Simulation summary

LiTl3O2 (C2/m) was studied in HSE06, where its theoretical VBM–CBM gap equals 1.61 eV.
Within r²SCAN, SrCuTeF (P4/nmm) is found to have a ΔEf of -2.12 eV atom⁻¹.
Within r²SCAN+rVV10, ZnInAsS(11-20) surface (R3m) is found to have an ionization potential of 5.27 eV.
The (112) surface of CaMgAl (Imma) was studied in r²SCAN, where its surface energy equals 0.90 J/m^2.
Within r²SCAN, a (10-14) slab of Ti3O2 (titanium oxide) (R-3c) is found to have a surface energy of 2.12 J/m^2.
HgMoO4 (C2/c) was studied in DD-r²SCANH with spin-orbit coupling, where its DD-r2SCANH minimum direct gap minus fundamental gap equals 0.27 eV.
AgC6F5 (Cmcm) was studied in r²SCAN+rVV10, where its chain–chain binding energy E_bind equals 252 meV/Å.
Sc2AlN (C2/c) was studied in r²SCAN, where its K0 equals 110 GPa.
Within r²SCAN+rVV10, Pb3SnS4 (lead tin sulfide) (Pm-3m) is found to have a cell volume per atom of 25.8 A^3/atom.
A (211) slab of Pb3Ge (lead germanide) (P-4m2) was studied in r²SCAN+rVV10, where its surface energy equals 0.38 J/m^2.
Within r²SCAN+U+rVV10, a (1-11) slab of Pb5Hf5O14 (lead hafnium oxide) (P1) is found to have a surface energy of 1.05 J/m^2.
Within the study of adsorption in the RPA (on RPBE's orbitals and r²SCAN's structures), a (100) slab of K2CuP (potassium copper phosphide) (Cmcm) (sites: 1) is found to have an adsorption energy ΔE_ads of H at the random-phase approximation (RPA) level of 0.21 eV.
Within r²SCAN+U, rhombohedral lanthanum ferrite(10-14) surface is found to have a surface energy of 1.14 J/m^2.
Within r²SCAN+rVV10, LiCd2InS4 (lithium cadmium indium sulfide) (Cm) is found to have a cell volume per atom of 23.8 A^3/atom.
Within r²SCAN, Mn3FeAl4 intermetallic (P4/mmm) is found to have a majority-minus-minority spin polarisation of the current of -26 %, a smallest unscreened plasma frequency for any polarisation direction of 3.11 eV, a largest principal value of the plasma frequency tensor of 4.39 eV, a resistivity–mean free path product of 16.3 10⁻¹⁶ Ω m², a best-axis ρλ product of 12.8 10⁻¹⁶ Ω m² and a resistivity–mean free path product along the least favorable axis of 18.8 10⁻¹⁶ Ω m².
Ti3Ge (titanium germanide) (I-4) was studied in r²SCAN, where its lowest antisite pair formation energy equals 2.16 eV.